Simulation summary

PBEsol on r²SCAN+rVV10 geometries gives perovskite KNbO3 ((001) film at +3% biaxial strain, space group Amm2, pseudocubic axes a ≤ b) (remark: not checked against measurements) a mean Born effective charge Z*_aa of K of 1.20 e, an average Born effective charge of K along the b axis of 1.20 e, an average dynamical effective charge of potassium in the c direction of 1.15 e, a mean Born effective charge Z*_aa of Nb of 6.52 e, an average Born effective charge of Nb along the b axis of 6.52 e and an average dynamical effective charge of niobium in the c direction of 8.48 e.